Computed values

* anti-ThCr2Si2-type Er2BiO2: DFT-r2SCAN electrons per atom (filled shells, O 2p) 4.9, band centre from the Fermi level (filled shells, O 2p) -5.06 eV
* CeYbPo3 (Cmcm): r2SCAN+rVV10 formation energy -1.3 eV/atom
* MgIrAuZn (Pmmm, orthorhombic): DFT-r2SCAN states at Fermi level with spin-orbit coupling 0.25 per eV per atom
* C28H32MnN10O8 (P-1, triclinic): r2SCAN+rVV10 other spins edge below the valence band top 1.80 eV, other spins edge above the conduction band bottom 0.01 eV
* YMgRh2 (P4/mmm, tetragonal): DFT-r2SCAN (remark: metallic, and in good metals electrons carry most of the heat) bulk over shear modulus 2.32, longitudinal sound speed 4.96 km/s, transverse sound speed 2.59 km/s, mean sound speed 2.90 km/s, Debye temperature 334 K, minimum lattice thermal conductivity 0.84 W/(m K)
* C14H22O2 (P2_1, monoclinic): r2SCAN+rVV10 electron density of states mass 8.8 m_e, effective density of conduction states at 300 K 6.6e+20 per cm³, distance to the next conduction band 0.11 eV, hole density of states mass 22 m_e, effective density of valence states at 300 K 2.6e+21 per cm³, distance to the next valence band 0.00 eV
* YCoCuGe2 (I-4m2, tetragonal): DFT-r2SCAN colour CIELAB (L*) 74, colour CIELAB (a*) 5, colour CIELAB (b*) 3, colour CIELAB (C*) 6
* Y2NiPdGa4 (Amm2, orthorhombic): DFT-r2SCAN volume 18 Å³/atom
* Sr2SmCu2GaO7 (Ima2, orthorhombic): DFT-r2SCAN mean spins with what they induce (Cu) 0.63 μB
* Cs4HfSe4 (I-42m, tetragonal): r2SCAN+rVV10 shifted to the HSE06 gap refractive index at long wavelengths 1.97, electronic permittivity 3.89, refractive index at 589 nm 2.06, birefringence at long wavelengths 0.011, birefringence at 589 nm 0.010, Abbe number 15
* CsGaSn2F8 (P-1, triclinic): r2SCAN shifted to the HSE06 gap refractive index at long wavelengths 1.67, electronic permittivity 2.80, refractive index at 589 nm 1.72, birefringence at long wavelengths 0.210, birefringence at 589 nm 0.273, Abbe number 19
* spinel Hf3N4: DFT-r2SCAN electron effective mass 0.33 m_e
* V5Cr4Ru (P4/mmm, tetragonal): DFT-r2SCAN Curie temperature 1030 K, mean field temperature 1630 K, Curie Weiss temperature -2480 K, magnon bandwidth 701 meV
* Ru2RhPt (Pmma, orthorhombic): DFT-r2SCAN width of hyperbolic range 0.00 eV, mean interband ε2 from 800 to 2500 nm 92
* SrAu4In2Al (R-3m, rhombohedral): DFT-r2SCAN reflectance (450 nm) 73 %, reflectance (550 nm) 68 %, reflectance (633 nm) 69 %, reflectance (650 nm) 69 %
* Sc4Ni3Pt2 (C2/m, monoclinic): DFT-r2SCAN unscreened plasma energy of free electrons 3.89 eV, least unscreened plasma energy over polarisations 3.21 eV, lowest plasmon 12.12 eV, sunlight absorbed by an opaque piece 43 %, daylight through a 10 nm film 30 %, width of hyperbolic range 0.00 eV